Task: estimate the HSE06 result for RbBiGeS4 in P2_1/c, #14.
Answer: calculated Eg^dir 3.03 eV

Q: What does PBE give for scheelite-type BaWO4 in I41/a?
A: The calculated Eg^dir is 4.72 eV.